{"formula": "TaAu₄", "sg": "C2/m", "xc": "PBEsol", "average distance from the Ta site to its 12 nearest neighbors [angstrom]": 2.869}
{"formula": "Ta₂SiGe", "sg": "P2/m", "xc": "PBEsol", "average distance from the Ta site to its 12 nearest neighbors [angstrom]": 2.860}